Compound & Symmetry & Functional & Volume per atom [A^3/atom] \\
\hline
SiAsS & P-1, triclinic & r²SCAN+D4 & 23.4 \\